Computed values

DFT-HSE06 gives Hf at the Ru position in tetragonal monostrontium ruthenate (#140) (on 1 of 8 sublattice sites) a net spin moment of the cell of 14 μB and a largest spin moment on one atom of 1.386 μB. DFT (LDA) gives neutral antisite Sc on the Fe sublattice in Fe2BiScO6 (#38) (30-atom host supercell, chemical potentials taken from the elemental phases) (remark: not the ground state; doubtful: it includes the strain energy of another functional's geometry) a defect formation energy of -6.3 eV. HISS predicts that YLa3O6 (#148) has a theoretical widest gap near the Fermi level of 6.087 eV and a theoretical gap between filled and empty levels of 6.087 eV. PET-OMat-S (machine-learned potential) gives In6Ag3Au3Ni2Cu (#146) a transverse speed of sound in a polycrystal of 1.322 km/s and an elastic Debye temperature of 164.7 K. DFT-HSE06 predicts that the (110) surface of SrGaN (P4/nmm) (10.7 Å film) has a density of states within about 0.2 eV of the Fermi level of 0.151 states/eV per atom. HSE03 predicts that the (001) surface plane of SrTeO4 (strontium tellurate) (#15) (8.2 Å thick film) has an ionization energy of 6.7 eV. DFT-PBEsol predicts that Zn2Be2Te3Se (#6) has a mean electron mass of 0.34 m_e. DD-PBE0 predicts that Al at the Pb position (site 2 of 3) in TiHf3Pb4O12 (#6) (12.5% Al doping) has a theoretical widest gap near the Fermi level of 2.318 eV, a theoretical gap between filled and empty levels of 1.682 eV, a net spin moment of the cell of 1 μB and a largest spin moment on one atom of 0.715 μB. DFT-PBEsol predicts that a neutral Mo vacancy (site 3 of 3) in a sheet of Mo3NbS8 (36 atoms per supercell) has a density of states within about 0.4 eV of the Fermi level of 0.398 states/eV per atom. DFT-PBEsol gives the (110) surface of GdNbO4 (C2/c) (14.4 Å film) a mean distance to the nearest neighbour of 1.952 Å, a distance between the film's outermost nuclei of 13.38 Å and a shortest distance between two atoms of 1.828 Å. rSCAN gives a sheet of alpha-MgCl2 (R-3m) (1 layer) a theoretical band gap of 7.0 eV. Experimentally, bulk MgCl2 (R-3m) has a band gap of 9.2 eV. rev-vdW-DF2 predicts that Nb at the Ta position in a sheet of MoTaS2Te2 (on 1 of 6 sublattice sites) (remark: doubtful) has a work function of 5.0 eV. r2SCAN0 gives chalcopyrite BeSiAs2 (#122) a volume of 19 Å³/atom. optB88-vdW gives Rh3Ir (#221) (remark: doubtful: it includes the strain energy of another functional's geometry) an energy of formation of 0.0 eV/atom. rVV10 gives a two-dimensional (2D) nanosheet of PbLu2Cl2 (#166) (1-layer slab) a density of states within about 0.2 eV of the Fermi level of 0.247 states/eV per atom. DFT-HSE06 predicts that GaCdAgTe3 (#9) has a lattice constant a of 7.861 Å, a lattice constant b of 13.47 Å, a lattice constant c of 7.862 Å, a density of 5.749 g/cm³, a mean distance to the nearest neighbour of 2.679 Å and a β of the conventional cell of 110.9 °. DFT-HSE06 predicts that the (010) surface plane of TiZrTe3 (#11) (3.8 Å thick film) has a theoretical smallest direct gap of 0.509 eV. DFT-HSE06 gives Gd at the Ti position in delta-titanium(III) nitride (on 1 of 16 sublattice sites) a density of states within about 0.4 eV of the Fermi level of 0.274 states/eV per atom, a spin polarisation near the Fermi level of 1.80 %, a net spin moment of the cell of 6.835 μB and a largest spin moment on one atom of 6.809 μB. DFT-HSE06 gives In2Cs2As2O (#12) a lattice constant a of 13.18 Å, a lattice constant b of 4.362 Å, a lattice constant c of 8.593 Å, a density of 5.173 g/cm³, a mean distance to the nearest neighbour of 2.595 Å and a β of the conventional cell of 120.7 °. DFT-PBEsol gives In2Ag2MgBa (#164) a bulk modulus of 48 GPa. r2SCAN-L predicts that N at the C position (4-fold site) in GeSi3C3Sn (#38) (on 1 of 12 sublattice sites) has a density of states within about 0.4 eV of the Fermi level of 0.065 states/eV per atom. HSE12s gives Sn at the Ni position (4-fold site) in Ni5CuSe8 (#216) (20% Sn doping) a density of states within about 0.4 eV of the Fermi level of 0.469 states/eV per atom. DFT-PBEsol gives the (100) surface plane of Al2CuNiRu (#107) (5.9 Å thick film) a surface energy of 2.6 J/m2. SevenNet-l3i5+D3(BJ) (machine-learned potential) gives In2SeS4 (#12) an energy of formation of -0.4 eV/atom. DFT-r2SCAN predicts that Pt2PbSrF12 (#166) has a hole mass (harmonic mean over directions) of 2.142 m_e and an energy of mixing from PbPtF6 and SrPtF6 in the R-3m structure of -0.027 meV/atom. HISS predicts that Sc4Sb3Se (#25) has a density of states within about 0.4 eV of the Fermi level of 0.304 states/eV per atom. DFT-HSE06 predicts that Zr at the In position in D019 InTi3 (#194) (25% Zr doping) has a density of states within about 0.4 eV of the Fermi level of 0.661 states/eV per atom. DFT-HSE06 predicts that the (111) surface plane of NpCs2Br6 (#225) (6.3 Å thick film) has a largest spin moment on one atom of 2.954 μB. DFT-PBEsol gives a neutral Y vacancy in TlYSeTe (#160) (28 atoms per supercell) a theoretical widest gap near the Fermi level of 0.824 eV and a theoretical gap between filled and empty levels of 0.000 eV. BEEF-vdW predicts that S at the Se position (site 8 of 8) in Zn5Pb5Se8Te2 (#1) (on 1 of 16 sublattice sites) has a theoretical widest gap near the Fermi level of 0.859 eV and a theoretical gap between filled and empty levels of 0.859 eV. DFT-HSE06 predicts that Al2HgS4 (#82) has a theoretical widest gap near the Fermi level of 3.132 eV and a theoretical gap between filled and empty levels of 3.132 eV. DFT-PBEsol gives C at the O position (site 3 of 4) in h-yttrium indate (on 1 of 18 sublattice sites) a substitution energy of 8.8 eV.